* the gas-phase reaction HfCp2(OiPr)2 → HfCp2(OH)(OiPr) + propene: ωB97M(2)//PBE0-D3(BJ) (remark: not checked against measurements) enthalpy change of the reaction at 298 K 75.1 kJ mol⁻¹
* gas-phase reaction PtCl2 → PtCl + Cl: r2SCAN+rVV10//PBE0-D3(BJ) (remark: not checked against measurements; spin-orbit coupling is treated only roughly) molar reaction enthalpy at 298 K 380.5 kJ mol⁻¹
* gas-phase reaction MoF5 + SiH4 → MoHF4 + SiH3F: ωB97M(2)//PBE0-D3(BJ) (remark: not checked against measurements) enthalpy change of the reaction at 298 K -24.6 kJ mol⁻¹
* gas-phase reaction CH3CH(CH3)NCH2 → CH3CHCH2 + CH2NH: CCSD(T)//PBE0-D3(BJ) (remark: not checked against measurements) molar reaction enthalpy at 298 K 90.2 kJ mol⁻¹
* the gas-phase reaction AlH2(CH3O) → AlH2 + CH3O: PBE0-D3(BJ) (remark: not checked against measurements) molar reaction enthalpy at 298 K 452.3 kJ mol⁻¹, ΔS at 298 K and 1 bar 152 J/(mol K)
* gas-phase reaction MoOCl4 + Si(OSiH3)3 → MoCl4 + Si(O)(OSiH3)3, second reactant: a molecular model of an E′ centre, which is a threefold Si with an unpaired electron; surface modeled: silica: PW6B95-D3(BJ)//ωB97X-D3(BJ) (remark: not checked against measurements; the pair has a much lower bound form, so the molecule may stay on the site instead) ΔH of reaction at 298 K -54.5 kJ mol⁻¹
* gas-phase abstraction Ir(EtCp)(chd) + H → Ir(cyclo[C(CH2CH2)CHCHCHCH])(chd) + H2, chd: 1,3-cyclohexadiene: r2SCAN-D4//ωB97X-D3(BJ) (remark: the same calculation in ωB97M-V missed its lab check on transition metals' reaction enthalpies) ΔH of reaction at 298 K -27.0 kJ mol⁻¹
* the gas-phase reaction W(NEtMe)6 → WH(NEtMe)5 + MeN=CHMe: ωB97M-V//PBE0-D3(BJ) (remark: not checked against measurements) enthalpy change of the reaction at 298 K 108.2 kJ mol⁻¹, reaction Gibbs free energy at 298 K and 1 bar 41 kJ mol⁻¹, reaction Gibbs free energy at 500 K and 1 bar -3 kJ mol⁻¹, reaction Gibbs free energy at 700 K and 1 bar -47 kJ mol⁻¹
* gas-phase reaction P(NEtMe)3 → PH(NEtMe)2 + MeN=CHMe: ωB97M-V//PBE0-D3(BJ) (remark: not checked against measurements) enthalpy change of the reaction at 298 K 95.2 kJ mol⁻¹, reaction Gibbs free energy at 298 K and 1 bar 39 kJ mol⁻¹, reaction Gibbs free energy at 500 K and 1 bar -2 kJ mol⁻¹, reaction Gibbs free energy at 700 K and 1 bar -42 kJ mol⁻¹
* the gas-phase reaction PH2(NEt2) → PH2(NHEt) + C2H4: r2SCAN-D4//PBE0-D3(BJ) (remark: not checked against measurements) enthalpy change of the reaction at 298 K 76.7 kJ mol⁻¹
* gas-phase reaction AlH2(NEt2) → AlH3 + EtN=CHMe: PBE0-D3(BJ) (remark: not checked against measurements) enthalpy change of the reaction at 298 K 174.4 kJ mol⁻¹, reaction entropy change at 298 K, 1 bar 163 J/(mol K)
* gas-phase reaction BMe3 + HF → BMe2F + CH4: PBE0-D3(BJ) enthalpy change of the reaction at 298 K -144.0 kJ mol⁻¹, reaction entropy change at 298 K, 1 bar -5 J/(mol K)
* gas-phase reaction ZnMe(NEt2) → ZnMe(NHEt) + C2H4: r2SCAN-D4//PBE0-D3(BJ) (remark: not checked against measurements) enthalpy change of the reaction at 298 K 89.5 kJ mol⁻¹
* HfI4 + BH3 → HfHI3 + BH2I (gas-phase ligand exchange): PBE0-D3(BJ)//ωB97X-D3(BJ) (remark: not checked against measurements) ΔH of reaction at 298 K 114.7 kJ mol⁻¹
* gas-phase reaction C2H6 → C2H5 + H: ωB97M(2)//PBE0-D3(BJ) (remark: not checked against measurements) molar reaction enthalpy at 298 K 424.7 kJ mol⁻¹
* ZnCl2 + AlH3 → ZnHCl + AlH2Cl (gas-phase ligand exchange): PW6B95-D3(BJ)//ωB97X-D3(BJ) (remark: not checked against measurements) ΔH of reaction at 298 K -52.2 kJ mol⁻¹
* the gas-phase reaction CH3F → CH2F + H: ωB97M-V//PBE0-D3(BJ) (remark: not checked against measurements) molar reaction enthalpy at 298 K 420.3 kJ mol⁻¹
* gas-phase reaction TiCl3(NEtMe) → TiHCl3 + MeN=CHMe: ωB97M-V//PBE0-D3(BJ) (remark: not checked against measurements) enthalpy change of the reaction at 298 K 208.3 kJ mol⁻¹, reaction Gibbs free energy at 298 K and 1 bar 159 kJ mol⁻¹, reaction Gibbs free energy at 500 K and 1 bar 123 kJ mol⁻¹, reaction Gibbs free energy at 700 K and 1 bar 86 kJ mol⁻¹
* the gas-phase reaction Al(CH3CH(CH2)CH3)Cl2 → AlHCl2 + CH3C(CH2)CH3: PBE0-D3(BJ) (remark: the same calculation in ωB97M-V missed its lab check) molar reaction enthalpy at 298 K 123.9 kJ mol⁻¹, ΔS at 298 K and 1 bar 156 J/(mol K)
* the gas-phase reaction Si(CH3)3(N(C(CH3)(NCH3))(CH3)) → Si(CH3)3(N(C(CH3)(N))(CH3)) + CH3: rev-vdW-DF2//PBE0-D3(BJ) molar reaction enthalpy at 298 K 322.0 kJ mol⁻¹
* gas-phase protolysis Rh(acac)(cod) + CH3OH → Rh(CH3O)(cod) + Hacac, Hacac: acetylacetone (enol), acac: acetylacetonate, cod: 1,5-cyclooctadiene: r2SCAN-D4//ωB97X-D3(BJ) (remark: the same calculation in ωB97M-V missed its lab check on transition metals' reaction enthalpies) ΔH of reaction at 298 K 123.4 kJ mol⁻¹
* gas-phase reaction SiH2(CH3)2 → SiH(CH3)2 + H: optB88-vdW//PBE0-D3(BJ) (remark: not checked against measurements) molar reaction enthalpy at 298 K 381.5 kJ mol⁻¹
* gas-phase reaction B(OiPr)3 → B(OH)(OiPr)2 + propene: ωB97M-V//PBE0-D3(BJ) (remark: not checked against measurements) enthalpy change of the reaction at 298 K 64.9 kJ mol⁻¹, reaction Gibbs free energy at 298 K and 1 bar 7 kJ mol⁻¹, reaction Gibbs free energy at 500 K and 1 bar -34 kJ mol⁻¹, reaction Gibbs free energy at 700 K and 1 bar -75 kJ mol⁻¹
* gas-phase reaction SiMe2Cl2 + H2O → SiMeCl2(OH) + CH4: r2SCAN-D4//PBE0-D3(BJ) enthalpy change of the reaction at 298 K -105.6 kJ mol⁻¹
* gas-phase reaction SiH2I2 + H2O → SiH2I(OH) + HI: ωB97M-V//PBE0-D3(BJ) enthalpy change of the reaction at 298 K -20.5 kJ mol⁻¹, reaction Gibbs free energy at 298 K and 1 bar -23 kJ mol⁻¹, reaction Gibbs free energy at 500 K and 1 bar -25 kJ mol⁻¹, reaction Gibbs free energy at 700 K and 1 bar -28 kJ mol⁻¹
* gas-phase reaction CH3NHCH2CH2N(CH3)CH3 → CH3NHCHCH2 + HN(CH3)2: CCSD(T)//PBE0-D3(BJ) (remark: not checked against measurements) molar reaction enthalpy at 298 K 48.9 kJ mol⁻¹
* gas-phase reaction SiCl4 + NH3 → SiCl3(NH2) + HCl: r2SCAN-D4//PBE0-D3(BJ) enthalpy change of the reaction at 298 K 16.8 kJ mol⁻¹
* AlF3 + SiH2Cl2 → AlClF2 + SiH2ClF (gas-phase ligand exchange): PW6B95-D3(BJ)//ωB97X-D3(BJ) (remark: not checked against measurements) ΔH of reaction at 298 K -21.0 kJ mol⁻¹
* metathesis reaction MoF6(g) + SiH3N(CH3)2(g) → Mo(N(CH3)2)F5(g) + SiH3F(g): CCSD(T)//ωB97X-D3(BJ) (remark: not checked against measurements) ΔH of reaction at 298 K -120.4 kJ mol⁻¹
* gas-phase reaction Y(nPr)3 → YH(nPr)2 + propene: PBE0-D3(BJ) (remark: not checked against measurements) enthalpy change of the reaction at 298 K 114.1 kJ mol⁻¹, reaction entropy change at 298 K, 1 bar 176 J/(mol K)
* CuI + SiH3 → Cu + SiH3I abstraction channel in the gas phase: r2SCAN-D4//ωB97X-D3(BJ) (remark: the same calculation in ωB97M-V missed its lab check on transition metals' reaction enthalpies) ΔH of reaction at 298 K -26.2 kJ mol⁻¹
* gas-phase silylation Rh(hfac)(CO)2 + Si2H6 → Rh(SiH3)(CO)2 + SiH3OC(CF3)(CHC(CF3)(O)), hfac: hexafluoroacetylacetonate: ωB97M-V//ωB97X-D3(BJ) (remark: not checked against measurements) ΔH of reaction at 298 K 53.4 kJ mol⁻¹, ΔGr at 1 bar and 100 °C 36.2 kJ mol⁻¹, ΔGr at 1 bar and 200 °C 32.0 kJ mol⁻¹, ΔGr at 1 bar and 300 °C 27.9 kJ mol⁻¹, ΔGr at 1 bar and 400 °C 23.9 kJ mol⁻¹